Simulation summary

Formula; Symmetry; System; Theory; Remark; Result
α-cristobalite SiO2(101) with 4.9 single silanols per nm²; -; "V atom (in C3H8O2V; bonded to 2 O and H, and to O of the surface) of the adsorbed product of the step O-VO(OiPr)2* → O-VHO(OiPr)* + Me2C=O (earlier: VO(OiPr)3 binds at O-H and loses OiPr as iPrOH), coverage 0.61 per nm²"; r²SCAN ΔSCF on r²SCAN+rVV10 geometries; "not checked against measurements; the product may have lower forms; less sure, as electrons probably drifted into a level that the hole pulls down; less sure for a transition metal in a compound"; "core-level V 2p3/2 binding-energy shift (relative to V bonded to 4 O in gaseous VO(OiPr)3) 0.33 eV; final-state (screening) part of the V 2p3/2 shift (relative to V bonded to 4 O in gaseous VO(OiPr)3) -0.43 eV"
free-standing 8-cation-layer film of hexagonal P-3m1 La₂O₃ with (112̄0) faces; -; indexed on a 3.9 × 3.9 × 6.1 Å cell, with 2 HF taken up on each face per 41 Å² cell; r²SCAN+rVV10; "not checked against measurements; sensitive to the arrangement of H; the k-mesh can miss a band edge"; "IP (average of both sides) 5.21 eV; electron affinity referenced to the mean vacuum level of the two surfaces 0.97 eV; calculated bandgap (counting any surface states) 4.23 eV"
splitting of chemisorbed AlHCl₂ into adsorbed AlHCl and a chlorine adatom on Al-terminated NiAl(100); -; -; harmonic transition-state theory on rev-vdW-DF2; this method missed its lab check on barriers; "log10 of the rate constant of the forward reaction in s⁻¹ at 200 °C 10.2; log10 of the rate constant of the forward reaction in s⁻¹ at 300 °C 10.7; log10 of the rate constant of the forward reaction in s⁻¹ at 400 °C 11.1; common logarithm of the rate constant of the back reaction in s⁻¹ per site, at 300 °C and unit coverages 8.0; log₁₀ of the surface reaction probability per collision from the gas phase at 300 °C 0.0"
hafnium oxide (HfO₂); Pca2₁, no. 29; point defect N_O, charge +3, at a 3-fold site of O, C1 symmetry, local vibrational mode: the 2nd highest of 2, an asymmetric O-N-Hf stretch; PBEsol at r²SCAN's lattice; "its lab check passed, but had no case like this; may lie within the host's longitudinal optical band"; harmonic vibrational wavenumber 809 cm^-1
reaction Ru(dmbd)(CO)3* + O* → Ru(dmbd)(CO)2* + CO2* on Ru(10-15) precovered with 5.9 O per nm²; -; 1.69 nm² cell, dmbd: 2,3-dimethylbutadiene; r²SCAN+rVV10//rev-vdW-DF2; "the same calculation in rev-vdW-DF2 missed its lab check on clean surfaces' barriers; the layer rearranges into a higher form than its reference, and a lower one may exist; the search may have missed a lower arrangement of the layer"; ETS − EIS, with the reactants adsorbed separately as the initial state 1.13 eV
4H-SiC (P63mc) with Mg on 1.56% of the C sites (7.6×10²⁰ cm⁻³); -; periodic array of neutral dopants, site beside 4 Si (hexagonal), at the undoped r2SCAN lattice, site symmetry m, no spin-orbit coupling; TASK on r²SCAN geometries; "not checked against measurements; another form is close in energy, and other methods may prefer it"; "Mg-projected weight of the conduction-band edge 1.1 %; CB edge exchange splitting (minority spin minus majority spin) 0.066 eV"
elementary step CH₃CH₂I(ad) → C₂H₅(ad) + I(ad) on acac-modified Ir(111) (ligand density 3.1 nm⁻²); -; 1.61 nm² cell, acac: acetylacetonate; harmonic transition-state theory on optB88-vdW//rev-vdW-DF2; "the same calculation in rev-vdW-DF2 missed its lab check on clean surfaces' barriers; the layer has a lower arrangement that the search missed; the layer rearranges into a higher form than its reference, and a lower one may exist; the search may have missed a lower arrangement of the layer; further bonds break past the saddle"; "log10 of the rate constant of the forward reaction in s⁻¹ at 200 °C 0.2; log10 of the rate constant of the forward reaction in s⁻¹ at 300 °C 2.2; log10 of the rate constant of the forward reaction in s⁻¹ at 400 °C 3.6; log10 of the reactive uptake coefficient at 300 °C, excluding site blocking by the layer -10.2"
amorphous In-Zn-O with In:Zn = 5:1; -; In atom (bonded to 6 O at 2.07 to 2.31 Å), defect-free, quenched sample 3; r²SCAN with semicore states; "such values missed their lab check, which had only other elements; a learned potential made the glass"; C_Q(¹¹⁵In) -242 MHz
the reaction MoO2Cl2* → MoOCl2* + O* on Si-terminated Mo3Si(110) precovered with 8.9 Si per nm²; -; 1.35 nm² cell; r²SCAN+rVV10//rev-vdW-DF2; the same calculation in rev-vdW-DF2 missed its lab check on clean surfaces' barriers; "transition-state energy referenced to the vapor-phase reactant -2.45 eV; difference in gas-referenced transition-state energy between the covered and clean surfaces (covered − clean) 0.02 eV"
α-gallium nitride; -; Mn_Ga-Ge_Ga associate, in its lowest form at each charge; DFT-r2SCAN; not checked against measurements; "(+1/0) charge transition level above the VBM 1.03 eV; rate of change with pressure of ET − EV for the (+1/0) level 12 meV/GPa; pressure coefficient of the (+1/0) transition level relative to the conduction band, as depth below the CBM 24 meV/GPa"
magnesium oxide (MgO); Fm3̄m, no. 225; V_Mg-Na_Mg associate, charge 0, spin 3/2, about Cs symmetry, nucleus: O with 6 Mg at 2.07 to 2.14 Å, 2.8 Å from the atom with the most spin; DFT-HSE06; -; integrated p spin density inside the atomic PAW sphere 0.054 electrons
the gas-phase dissociation ZnMe(NiPr2)⁺ → ZnMe + NiPr2⁺ (rearranged); -; -; ωB97M-V//ωB97X-D3(BJ); not checked against measurements; energy of dissociation at 0 K 0.65 eV